{"compound": "MgCo3O4", "space_group": "P3m1", "method": "rigid-ion Morse (force field)", "remark": "not the ground state", "min. optical phonon freq. at Γ (imag. as negative) [cm⁻¹]": 80.26}
{"compound": "LaLuSc2O6", "space_group": "I-42m", "method": "SevenNet-0 (machine-learned potential)", "min. optical phonon freq. at Γ (imag. as negative) [cm⁻¹]": -222.8}
{"compound": "ordered Si0.125Ge0.875", "space_group": "Pmm2", "system": "[100], [010] shear strain component = +1.5%", "method": "GFN1-xTB (tight binding)", "min. optical phonon freq. at Γ (imag. as negative) [cm⁻¹]": 60.41}
{"compound": "Pb2HfTiO6", "space_group": "P4mm", "method": "PBEsol", "min. optical phonon freq. at Γ (imag. as negative) [cm⁻¹]": 34.63, "average high-frequency dielectric constant": 6.554}